Computed values

Within r2SCAN, Sc4Ir7Si6 (Im-3m) is found to have a ρ(300 K) of 47.0 μΩ cm.
BaAg (Pnma) was studied in r2SCAN, where its ρ(300 K) equals 51.0 μΩ cm.
orthorhombic Mn-Ir compound Mn₃Ir₅ (Cmmm) was studied in PBEsol, where its ρ(300 K) equals 16.0 μΩ cm.
Within r2SCAN, orthorhombic TmPt₂Si (thulium platinum silicide) (Pnma) is found to have a ρ(300 K) of 54.0 μΩ cm.